Calculated properties

Task: estimate the GFN1-xTB (tight binding) result for B4P3N (Pm-3m).
Answer: electronic DOS in a window of about ±0.4 eV centered on the Fermi energy 0.348 states/eV per atom, Voigt–Reuss–Hill shear modulus 130.5 GPa, Young's modulus (Voigt–Reuss–Hill average) 323.8 GPa and maximum zone-centre vibrational frequency of the computational cell 468.1 cm^-1

Q: What does r2SCAN+SOC give for a two-dimensional structure of NbTa3S8 (P-3m1) (3 layers)?
A: The calculated energy gap is 0.00 eV.

Q: What does PBEsol give for the (11-20) AlInPAs surface (R3m) (6.1 Å film)?
A: The valence band maximum below the vacuum level is 5.31 eV.

Q: What does HSE06@PBE give for the (010) SnGe2C3 surface (Imm2) (15.0 Å film, hydrogen-capped)?
A: The calculated energy gap is 2.44 eV.

Q: What does PBE give for a neutral O vacancy (site 2 of 3) in Hf3TiO8 (C222) (36-atom cell, from the pure elements)?
A: The ΔE_f is 6.56 eV.

Q: What does PBE give for NiAgSrAs2 (I-4m2) (under +2% of biaxial strain in the (001) plane)?
A: The electronic DOS in a window of about ±0.4 eV centered on the Fermi energy is 0.389 states/eV per atom.

Task: estimate the SevenNet-l3i5 (machine-learned potential) result for the (11-20) surface of Li4AgCuSb2 (R3m) (6.9 Å film).
Answer: surface energy per unit area 0.38 J m⁻²

Q: What does MACE-MPA-0 (machine-learned potential) give for Ge2Sb2Se2S3 (Cm)?
A: The maximum zone-centre vibrational frequency of the computational cell is 255.2 cm^-1.

Q: What does r²SCAN give for Al2Ga2InAs4P (Cm) (remark: doubtful: it includes the strain energy of another functional's geometry)?
A: The heat of formation is -0.51 eV atom⁻¹.

Task: estimate the PBE result for the Cd_Ga defect (next to 4 N) in Ga4N2PAs (P3m1) (6.25% Cd).
Answer: unit-cell parameter a 3.595 Å, c lattice constant 12.03 Å, average distance from the dopant site to its 4 nearest neighbors 2.311 Å and relative change in volume per atom 1.006 %

Task: estimate the HSE06 result for a two-dimensional structure of BiSbTe3 (R3m) (2 layers) (remark: doubtful).
Answer: valence band maximum below the vacuum level 4.95 eV

Task: estimate the r²SCAN result for the Ta_Mo defect (next to 8 Mo) in ReMo3 (P4/mmm) (8.33% Ta).
Answer: unit-cell parameter a 4.450 Å, c lattice constant 3.147 Å, average distance from the dopant site to its 8 nearest neighbors 2.739 Å and relative change in volume per atom 0.765 %